Calculated properties

## dissociative ionization of gas-phase SeCl(NiPr₂) by electron impact to give Se(NiPr₂)⁺ + Cl + 2e⁻
PBE0-D3(BJ)//ωB97X-D3(BJ) results
remark: not checked against measurements
thermochemical reaction threshold ΔE(0 K): 9.89 eV

## short-circuited Ir/o-Hf₀.₅Zr₀.₅O₂/Ir heterostructure (polar Pca2_1 phase, all layers (111)-oriented), 6 cation planes thick, ordered alloy, fcc Ir strained to fit the film, abrupt single-domain model, polarization counted from cubic fluorite, with 1/2 F added for each outermost cation at its top interface, at the bottom electrode
LDA on r2SCAN+rVV10 geometries results
remark: the same calculation in r2SCAN+rVV10 missed its lab check; includes any change in the interface's bonding
electron barrier change ΔΦn upon polarization switching (away from the electrode minus toward it): -0.11 eV

## Cr/graphene (single adatom)
r2SCAN+rVV10 results
remark: this method missed its lab check on metal adatoms
adsorption energy relative to the free atom (negative = bound): -0.412 eV

## CHF₃ adsorbed at a hydroxylated wurtzite ZnO(0001) surface bearing 5.6 OH in bridging sites per nm², coverage 0.92 × 10¹⁴ cm⁻², molecular state
r2SCAN+rVV10 results
remark: the slab has an unscreened polarization field; a bond of the surface opens
E_def(surface): 0.13 eV
ΔE_def of the adsorbate: 0.02 eV
interaction energy of the strained adsorbate and surface in the distortion/interaction analysis: -0.57 eV
change in nonlocal dispersion energy on adsorption: -0.19 eV
zero-point energy change upon adsorption (ΔZPE): 0.01 eV
maximum harmonic frequency of the adsorbate: 3004 cm-1

## β-Si3N4(0001) with 6.0 NH2 and 6.0 NH per nm², etch step (*N)2(*NH)GeF + HCl(g) → (*N)2GeClF···*NH2 (HCl adding across the Ge-N back bond (to *NH); Ge in place of the reacting Si atom), 1.50 nm² cell
HSE06-D3(BJ)//r2SCAN+rVV10 with a ωB97M-V cluster correction results
remark: r2SCAN+rVV10 missed its lab check on barriers; a higher saddle may lie on the way; a proton is already shared or passed in the adsorbed state
E_act (adsorbed reactants → TS): 1.39 eV

## In₂O₃ with an amorphous structure, O atom (neighbours In at 2.07 Å (which has 4 O), In at 2.11 Å (5 O), In at 2.14 Å (5 O); 2.1 Å from the defect) at an O vacancy (charge +2; the missing O was bonded to 4 In; nearest metals In at 2.2 Å, In at 2.6 Å, In at 2.7 Å, In at 2.8 Å and In at 3.6 Å)
HSE06 ΔSCF on r2SCAN geometries results
remark: not checked against measurements; a learned potential made the glass; includes a lasting rearrangement of the glass; without the cell's charged background, about 0.2 eV higher per unit of positive charge
ΔBE(O 1s) relative to the O mean in the defect-free film: 0.58 eV

## Al(C2H5)(hfac) adsorbed on Al/Cu-terminated η2-CuAl(001) (axes b < c < a), hfac: hexafluoroacetylacetonate
RPBE//rev-vdW-DF2 results
remark: the same calculation in rev-vdW-DF2 missed its lab check
reaction energy of formation from solid aluminum and the gases CH₄, H₂O, HF and H₂: 10.27 eV

## InGaZnO₄ with an amorphous structure, O atom (bonded to 2 In, 1 Ga and 1 Zn; 3.36 Å from the defect) at an O vacancy holding one H (charge -1; as H on metal; the missing O was bonded to 2 Ga and 1 Zn; nearest metals Ga at 1.4 Å, Zn at 1.9 Å, Ga at 2.3 Å, Ga at 3.0 Å and Zn at 3.4 Å)
LAK on r2SCAN geometries results
remark: such values missed their lab check; a learned potential made the glass; it may ionize in a larger cell; metals trap two of the electrons, and in HSE06 such forms are almost never as stable as charge +1
NQCC C_Q for ¹⁷O: 2.39 MHz

## Rh(hfac)(CO)2 adsorbed on Rh(111) precovered with 15.9 Zn per nm², 1.57 nm² cell, hfac: hexafluoroacetylacetonate
rev-vdW-DF2 results
remark: this method missed its lab check on clean surfaces
binding energy to the surface (negative if bound): -0.95 eV
change in adsorbate binding energy from the clean surface (positive = weakened, negative = strengthened): 2.43 eV

## gas-phase oxidative addition Rh(C2H4)Cp + HF → RhH(C2H4)CpF
ωB97X-D3(BJ) results
Δ‡S at 298 K and 1 bar (singlet PES, referenced to separated reactants): -141.3 J/(mol K)
change in zero-point energy on going from the free reactants to the singlet transition state: 0.8 kJ/mol

## silicon vacancy near the interface of HfO₂/SiO₂ on the (110) surface of Si, 4.4 Å into the Si from interface 4, the lower (110) face of Si against SiO2, at a site bonded to 4 Si
HSE results
remark: one site in one model; a nearby site is lower; a lower state of another sort isn't counted; a broken-symmetry spin state; this method missed its lab check
trap energy ET − EV for the +1/0 transition, referenced to the Si valence band: 0.09 eV
EC − Et (+1/0, Si): 1.03 eV
(+1/0) charge transition level above the a-HfO₂ VBM: 2.66 eV
trap depth below the conduction band of amorphous HfO₂, +1/0 transition: 2.89 eV
(+1/0) charge transition level above the a-SiO₂ VBM: 3.67 eV
trap depth below the conduction band of amorphous SiO₂, +1/0 transition: 3.80 eV

## 4H-SiC, Au at the Si position (AuSi), 4H polytype, charge -1, spin 1, on the hexagonal site of Si, about Cs symmetry, nucleus: Si with 4 C at 1.81 to 1.90 Å, 3.06 Å from the atom with the most spin, mean of 3 alike
r2SCAN on HSE06 geometries results
remark: the ground state is unsure
spin density integrated over the atom's Voronoi cell: 0.009 electrons

## lanthanum-doped rocksalt Zn₀.₆₇Mg₀.₃₃O, dopant site fraction 4.17%, compensating cation-vacancy site fraction 2.08%, relaxed lattice parameters and positions (zero stress), one Zn₂₉Mg₁₆La₂O₄₈ SQS, no configurational averaging
r2SCAN+rVV10 results
remark: this method missed its lab check
relative energy with respect to the wurtzite phase: 36.4 meV per formula unit

## RuCp2 adsorbed on Si(100)-(2×1), with one Br on each dimer atom, coverage 0.85 per nm², intact
rev-vdW-DF2//r2SCAN+rVV10 results
remark: not checked against measurements
ΔE_ads (negative means binding): -0.52 eV

## Ge(100)-(2×1):Cl with one Cl per dimer Ge atom, one impact of a neutral 25 eV Ar atom, incident at 0° to the surface normal, trajectory 0.90 Å from Cl (height 2.0 Å above the top) and 0.65 Å from a top-level Ge, 0 K slab
r²SCAN results
remark: not checked against measurements; one trajectory, not a mean
net energy change of the relaxed slab plus any departed species at rest, relative to the pristine slab and the free projectile: 1.73 eV

## CH2CCH2 adsorbed on Ir(111) precovered with 6.2 CH3C per nm², 1.61 nm² cell
rev-vdW-DF2 results
remark: this method missed its lab check on clean surfaces; the clean surface's cell may differ in width
change in adsorbate binding energy from the clean surface (positive = weakened, negative = strengthened): 0.89 eV

## the gas-phase oxidative addition PtCl2(CO)2 + H2S → PtH(SH)Cl2(CO)2
CCSD(T)//ωB97X-D3(BJ) results
remark: the same calculation in ωB97M-V missed its lab check on transition metals' reaction enthalpies
heat of reaction ΔH at 298 K: 95.4 kJ/mol

## a free-standing (001) film of 6 cation layers cut from monoclinic (P21/c) ZrO2, 2×1 cell, bare, doped with 2 Gd for Zr and 1 O vacancy per 54 Å² cell, dopants in the second cation layer
one-shot HSE06 on r2SCAN+rVV10 orbitals and geometries results
remark: not checked against measurements; includes a lasting rearrangement of the host
ΔE_sol (host + bixbyite Gd₂O₃ → doped host + monoclinic ZrO₂): -0.153 eV per Gd

## the gas-phase ligand exchange SnHCl + AlH3 → SnH2 + AlH2Cl
PW6B95-D3(BJ)//ωB97X-D3(BJ) results
remark: not checked against measurements
heat of reaction ΔH at 298 K: -23.9 kJ/mol

## Ni₂Si (Pnma, orthorhombic), vacancy-assisted Li migration, Ni sublattice, paired with V_Ni, lattice parameters b < a < c
RPBE on r2SCAN geometries results
remark: not checked against measurements
vacancy–solute binding energy, positive for attraction: 0.12 eV

## bond scission step AlH(CH₃)₂* → Al(CH₃)₂* + H* on the Al/Ir-terminated (110) facet of IrAl decorated with Al adatoms at 3.9 nm⁻², 1.02 nm² surface supercell
optB88-vdW//rev-vdW-DF2 results
remark: the same calculation in rev-vdW-DF2 missed its lab check on clean surfaces' barriers; the clean surface was searched harder than the layer; no saddle was found on the path; the clean surface's value is doubtful
shift in the gas-referenced energy maximum of the proposed path relative to the clean surface: 0.91 eV

## amorphous In-Ga oxide (In:Ga = 1:5), O atom (of a hydroxyl; neighbours Ga at 1.91 Å (which has 5 O), Ga at 1.96 Å (5 O); H at 0.986 Å; 0.99 Å from the defect) at interstitial H (charge -1; as a hydroxyl; nearest metals Ga at 2.4 Å, Ga at 2.5 Å, Ga at 2.5 Å, Ga at 2.7 Å and Ga at 2.8 Å)
LAK ΔSCF on r2SCAN geometries results
remark: a learned potential made the glass; metals trap two of the electrons, and in HSE06 such forms are almost never as stable as charge +1; without the cell's charged background, about 0.2 eV higher per unit of positive charge
ΔBE(O 1s) relative to the O mean in the defect-free film: 1.37 eV

## a shorted capacitor of wurtzite Al0.67Sc0.33N (0001) between Ti-ended TiN(111) electrodes, 8 cation planes thick, ordered alloy with zigzag chains of the rarer cation, rock-salt TiN strained to fit the film, single domain, with 1/3 O added for each outermost cation at its top interface, polarized toward the top interface
TASK on r2SCAN+rVV10 geometries results
remark: the same calculation in HSE06 missed its lab check; the electrode is strained by up to 5.6%
conduction-band offset from the electrode Fermi level (P away from the interface): 0.90 eV
Schottky barrier for electrons ΦBn (P toward the contact): 1.92 eV
depth of the valence-band maximum below the electrode Fermi level (P away from the interface): 3.10 eV
hole barrier Φh at the interface with positive bound polarization charge: 2.09 eV

## amorphous Ga-Zn mixed oxide with a molar Ga-to-Zn ratio of 1:2, O atom (neighbours Ga at 1.83 Å (which has 5 O), Zn at 1.88 Å (4 O), Zn at 1.94 Å (4 O)), quenched structure 6, no defects, broadening of 1 eV, energy axis shifted so the ZnO peak matches experiment
r2SCAN with a full core hole results
remark: such values missed their lab check; a learned potential made the glass
onset energy of the oxygen K-edge NEXAFS spectrum at the 0.25 Mb level: 532.06 eV
O K-edge absorption centroid position in the 528–548 eV window: 538.84 eV
position of the 1st of 3 absorption peaks at the O K edge: 533.7 eV
energy of the 2nd of 3 peaks in the O K-edge XANES: 537.8 eV
position of the 3rd of 3 oxygen K-edge X-ray absorption peaks: 544.8 eV

## gas-phase dissociative ionization e⁻ + Se(NHMe)(NEtMe) → Se(NEtMe) + NHMe⁺ (rearranged) + 2 e⁻
ωB97M-V//ωB97X-D3(BJ) results
remark: not checked against measurements
thermochemical reaction threshold ΔE(0 K): 7.94 eV

## amorphous SiO₂ with an orthorhombic Hf₀.₅Zr₀.₅O₂(100) overlayer, Hf atom (bonded to 7 O at 1.99 to 2.61 Å and 1 F at 2.17 Å; bonded to the added F; 0.7 Å into the orthorhombic Hf0.5Zr0.5O2 from the interface) at an O vacancy with added F (charge +1; 0.7 Å into the orthorhombic Hf0.5Zr0.5O2 from the interface) in a stack
HSE results
remark: one small model of the interface; the alloy is an ordered stand-in
hafnium partial atomic charge (IAO scheme, ground state): 1.67 e

## WC (P-6m2), Cl migration by the interstitial mechanism, at rest Cl takes a site of C and pushes that atom out, in the fastest direction, nearly isotropic, under 1 bar each of HCl and H2, as if the solution stayed dilute and no compound formed
RPBE + harmonic transition-state theory on rescaled r2SCAN geometries and vibrations results
remark: not checked against measurements; the small cell strains the interstitial, raising its energy; the small cell strains the saddle, raising its energy; a lower path may have been missed
log₁₀ of the permeability Φ (atoms m⁻¹ s⁻¹) at 100 °C: -174.8
log₁₀ of the permeability Φ (atoms m⁻¹ s⁻¹) at 400 °C: -89.2
log₁₀ of the permeability Φ (atoms m⁻¹ s⁻¹) at 800 °C: -49.4

## amorphous In-Ga-Zn oxide (In:Ga:Zn = 1:3:6), O atom (bonded to 2 Ga and 1 Zn; 2.70 Å from the defect) at an O vacancy holding one H (charge +1; as H on metal; the missing O was bonded to 1 Ga and 3 Zn; nearest metals Zn at 1.6 Å, Ga at 2.3 Å, Zn at 2.5 Å, Ga at 3.0 Å and Zn at 3.2 Å)
HSE06 on r2SCAN geometries results
remark: such values missed their lab check; a learned potential made the glass
NQCC C_Q for ¹⁷O: 6.36 MHz

## baddeleyite-type HfO₂, Sn–H defect pair (Sn_Hf–Hᵢ), overall spin moment 0 μB when the defect charge is +1, 1 μB when it is 0
HSE results
remark: one charge is never the lowest (negative U); such values missed their lab check
reorganization energy in charge state +1, from the optimized geometry of charge state 0: 1.36 eV
Huang-Rhys parameter for charge state +1, from the relaxed geometry of charge state 0: 25
effective vibrational energy ħΩ of the charge +1 state along the +1/0 configuration coordinate: 50 meV
reorganization energy in charge state 0, from the optimized geometry of charge state +1: 1.13 eV
Huang-Rhys parameter for charge state 0, from the relaxed geometry of charge state +1: 24
effective vibrational energy ħΩ of the charge 0 state along the +1/0 configuration coordinate: 42 meV

## 2H-MoTe₂ (P6₃/mmc, hexagonal), Bi at the Mo position (BiMo)
DD-RSH-CAM results
remark: spin-orbit coupling matters here, and is left out; this method missed its lab check
double acceptor level (-1/-2) above Ev: 0.78 eV
double acceptor level (-1/-2) below Ec: 0.36 eV

## an extra Mo atom in amorphous TiSi2O6, mean over cells' lowest sites
r2SCAN+rVV10 on r2SCAN geometries results
remark: not checked against measurements; a learned potential made the glass
triple donor level (+3/+2) above Ev: 1.70 eV
double donor level (+2/+1) above Ev: 2.45 eV

## missing oxygen atom with 2 added hydrogen atoms near the Si(001)/Si₄O₅N₂ interface, a-Si₄O₅N₂ side of interface 1, d = 0.3 Å
r²SCAN results
remark: one site in one model; one charge is only metastable; its depth differs with its charge; the same calculation in HSE06 missed its lab check
trap energy ET − EV for the +1/0 transition, referenced to the Si valence band: -1.10 eV